Computed values

Q: What does r²SCAN give for Sr₇Ru₃O₁₃ [P4/mmm]?
A: The lowest plasma frequency of any direction is 0.20 eV, the highest plasma frequency of any direction is 2.90 eV, the plasma frequency along a is 2.90 eV, the plasma frequency along b is 2.90 eV, the plasma frequency along c is 0.20 eV and the root-mean-square Fermi velocity is 4.11 10⁵ m/s.

Task: estimate the GGA-PBEsol result for MgZn₂Al₂Ge₂ [P3̄m1].
Answer: lowest plasma frequency of any direction 2.46 eV, highest plasma frequency of any direction 4.95 eV, plasma frequency along a 4.95 eV, plasma frequency along b 4.95 eV, plasma frequency along c 2.46 eV and root-mean-square Fermi velocity 9.40 10⁵ m/s

Task: estimate the r²SCAN result for Fe₂GaAs₂ [Pm].
Answer: lowest plasma frequency of any direction 1.55 eV, highest plasma frequency of any direction 2.02 eV, plasma frequency along a 1.56 eV, plasma frequency along b 2.02 eV, plasma frequency along c 1.85 eV and root-mean-square Fermi velocity 2.38 10⁵ m/s

Task: estimate the r²SCAN result for Cu₉Al₃Ge [P4̄3m].
Answer: lowest plasma frequency of any direction 3.52 eV, highest plasma frequency of any direction 3.52 eV, plasma frequency along a 3.52 eV, plasma frequency along b 3.52 eV, plasma frequency along c 3.52 eV and root-mean-square Fermi velocity 5.60 10⁵ m/s

Task: estimate the r²SCAN result for Cs₇GaAs₂ [Immm].
Answer: lowest plasma frequency of any direction 1.17 eV, highest plasma frequency of any direction 2.02 eV, plasma frequency along a 1.40 eV, plasma frequency along b 1.17 eV, plasma frequency along c 2.02 eV and root-mean-square Fermi velocity 3.67 10⁵ m/s

Q: What does r²SCAN give for Co₃GeSi₅ [P3m1]?
A: The lowest plasma frequency of any direction is 5.55 eV, the highest plasma frequency of any direction is 6.33 eV, the root-mean-square Fermi velocity is 7.42 10⁵ m/s, the resistivity times mean free path is 10.1 10⁻¹⁶ Ω m², the resistivity times mean free path, along the best axis is 9.3 10⁻¹⁶ Ω m² and the resistivity times mean free path, along the worst axis is 12.1 10⁻¹⁶ Ω m².

Q: What does r²SCAN give for Fe₉Ga₂Ge₃Te₈ [P6̄m2]?
A: The lowest plasma frequency of any direction is 0.39 eV, the highest plasma frequency of any direction is 3.13 eV, the plasma frequency along a is 3.13 eV, the plasma frequency along b is 3.13 eV, the plasma frequency along c is 0.39 eV and the root-mean-square Fermi velocity is 4.01 10⁵ m/s.